crystal, space group, system, theory, remark, result
Zn4HgSeTe4, P1, -, PET-OMat-S+D3(BJ) (machine-learned potential), -, volume per atom 28.3 Å^3/atom
W3Te4, R-3, "(0001) face, 7.8 Å thick film", DFT-PBEsol, doubtful, WF 4.50 eV